First-principles data

BaHfInSn2 (Cmmm) / DFT-PBEsol (remark: doubtful: it includes the strain energy of another functional's geometry) / energy of formation: -0.30 eV per atom
Sc2In3AlN6 (Pmm2) / DFT-PBEsol / energy of formation: -0.75 eV per atom